| Formula | Case | Functional | Remark | Reaction energy for chemisorption from the gas, with reaction at the surface (negative = exothermic) [eV] |
|---|---|---|---|---|
| SiH₃(NiPr₂) adsorbed on the clean, buckled-dimer Si(100)-p(2×2) surface | coverage 0.85 per nm², reacted: split into SiC6H16N (on Si) and H (on Si), 1 Si-H bond opened | RPBE-D3//r2SCAN+rVV10 | the same calculation in r2SCAN+rVV10 missed its lab check; other products may be lower | -2.05 |